First-principles data

[PBEsol+D3] AlGa2As3 [C2], (100) surface plane, 6.0 Å film: computed Eg = 0.32 eV
[r²SCAN] Sr3ZnTaNbO9 [P3m1] (remark: doubtful): hole effective mass (harmonic mean over directions) = 0.823 mₑ
[SOGGA] CoNi3Cu2Al6 [Amm2]: DOS near EF (about ±0.4 eV) = 0.391 states/eV per atom
[rVV10] W2Mo2STe7 [P3m1], Sn substituting for W (next to 6 Te), 1 in 6: ΔE_sub = 2.52 eV